With DFT (r2SCAN), we obtain for InAl<sub>3</sub>BN<sub>5</sub> (Cm) (remark: doubtful) a hole mass (harmonic mean over directions) of 1.009 m_e. Calculations on CaMg5Se6 (C2/m) (+1.6% biaxial strain in the (100) plane, other dimensions held) with GLLB-SC yield a hole mass (harmonic mean over directions) of 0.479 m_e. Calculations on aluminum vanadate (AlVO<sub>4</sub>) (Cmcm) with DFT-PBEsol yield a hole mass (harmonic mean over directions) of 1.871 m_e. Calculations on Al<sub>8</sub>PAs<sub>3</sub>Sb<sub>4</sub> (C2) (+1.5% axial strain along [010] at fixed cross-section) with optB88-vdW yield a hole mass (harmonic mean over directions) of 0.224 m_e. With MVS, we obtain for TiMnIrSn (F-43m) a hole mass (harmonic mean over directions) of 0.315 m_e. With r²SCAN+rVV10, we obtain for C<sub>18</sub>H<sub>14</sub>O<sub>2</sub>S<sub>2</sub> (P-1) (remark: doubtful) a hole mass (harmonic mean over directions) of 1.508 m_e. With SCC-DFTB (tight binding), we obtain for carbon (C) (C2/m) (under uniaxial strain of -1% in the [100] direction) a hole mass (harmonic mean over directions) of 0.700 m_e, an energy relative to the unstrained cell of 2.560 meV/atom and a uniaxial stress, positive in tension of -13.70 GPa. In the lab, C (diamond, Fd-3m) shows a hole mass of 1.1 m_e (single crystal, effective mass from Hall data, natural p-type, Hall measurements). Calculations on Ga<sub>3</sub>BPAs<sub>2</sub>Sb (P1) with vdW-DF-C09 yield a hole mass (harmonic mean over directions) of 0.134 m_e. Calculations on Zn<sub>4</sub>STe<sub>3</sub> (R3m) with DFT-PBEsol yield a hole mass (harmonic mean over directions) of 0.190 m_e. With r²SCAN+D3(BJ), we obtain for SbAs<sub>3</sub>Se<sub>6</sub> (P2<sub>1</sub>/m) (under uniaxial strain of -0.8% in the [100] direction) a hole mass (harmonic mean over directions) of 0.486 m_e, an energy relative to the unstrained cell of 0.157 meV/atom and a uniaxial stress, positive in tension of -0.234 GPa. Calculations on In<sub>2</sub>AlPAs<sub>2</sub> (P3m1) (at 6 gigapascals) with DFT-PBEsol yield a hole mass (harmonic mean over directions) of 0.158 m_e. Calculations on Pb<sub>5</sub>S<sub>2</sub>SeTe<sub>2</sub> (I4mm) with DFT (r2SCAN) yield a hole mass (harmonic mean over directions) of 0.303 m_e.